Simulation summary

Sn2S3Te [P3m1], phosphorus on the tellurium site (P(Te)), 1 in every 4 substituted; r²SCAN+rVV10; electronic density of states near the Fermi level (within about 0.4 eV): 0.175 states/eV per atom
TaSiC2 [P3m1]; r2SCAN meta-GGA; electronic density of states near the Fermi level (within about 0.4 eV): 0.215 states/eV per atom
SnSeTe, arsenic on the selenium site (As(Se)) in a sheet, 8.33% As substitution; r2SCAN meta-GGA; electronic density of states near the Fermi level (within about 0.4 eV): 0.301 states/eV per atom
Ge3C [P3m1], neutral H interstitial, 36-atom cell; SCAN; electronic density of states near the Fermi level (within about 0.4 eV): 0.188 states/eV per atom
GaAlNSb [P2221]; GGA-PBEsol; electronic density of states near the Fermi level (within about 0.4 eV): 0.394 states/eV per atom; frequency of the highest optical mode at Γ in the computed cell: 639.0 1/cm
Hf4TaC5 [I4/m], neutral antisite tantalum on the hafnium sublattice (Ta(Hf)), periodic cell with 30 atoms; GGA-PBEsol; electronic density of states near the Fermi level (within about 0.4 eV): 0.205 states/eV per atom
Ga4PbSi [R3m]; PW91; electronic density of states near the Fermi level (within about 0.4 eV): 0.425 states/eV per atom
HfWN2 [P-6m2]; GGA-PBE; electronic density of states near the Fermi level (within about 0.4 eV): 0.190 states/eV per atom
Ti3InO6 [R3]; PBE+rVV10L; electronic density of states near the Fermi level (within about 0.4 eV): 0.561 states/eV per atom; spin polarization P close to the Fermi level: 65.37 %; maximum spin magnetic moment on a single atom: 0.909 μB
Lu2IrAgBi2 [R3m], neutral iridium-site vacancy (V(Ir)), periodic cell with 24 atoms; GGA-PBEsol; electronic density of states near the Fermi level (within about 0.4 eV): 0.226 states/eV per atom
BiSb3 [Fm-3m]; PBE+D3 (remark: doubtful); electronic density of states near the Fermi level (within about 0.4 eV): 0.623 states/eV per atom
NbMoSSe3 [P3m1], In substituting for Mo (next to 6 Se), 1 in 6; GFN1-xTB (tight binding) (remark: doubtful: it relaxed to a cell whose proportions differ from the given one's by over 8%); electronic density of states near the Fermi level (within about 0.4 eV): 0.721 states/eV per atom